Se3Sr [Pc, #7] was studied in DFT (r2SCAN) (remark: doubtful), where its static dielectric constant equals 11.1.